Calculated properties

| Compound | Symmetry | Functional | Calculated band gap, with any spin-orbit shift, less the depth of the self-trapped hole's level [eV] |
|---|---|---|---|
| triclinic C₄H₄I₂ | #2 | derived from HSE06, and from the study of self-trapping (r2SCAN+rVV10, with the carrier's self-interaction removed), with any spin-orbit correction | 3.25 |
| Ba6Ga10Al2O23(O2) | C2 | derived from HSE06, and from the study of self-trapping (r2SCAN, with the carrier's self-interaction removed), with any spin-orbit correction | 1.68 |